Calculated properties

Compound; Space group; Method; Modulus of rigidity (Hill average) [GPa]; Polycrystalline Young's modulus (Hill) [GPa]; Maximum zone-centre vibrational frequency of the computational cell [cm-1]; ΔE_mix vs. C2/m Sc4SbTe4 and C2/m Sc4SbS4 [meV/atom]; Poisson's ratio ν_H in the Hill approximation; v_L (polycrystal) [km s⁻¹]
Sc4SbTe3S; No. 8; PET-OMat-S (machine-learned potential); 31.27; 77.50; 243.2; 17.22; 0.239; 4.251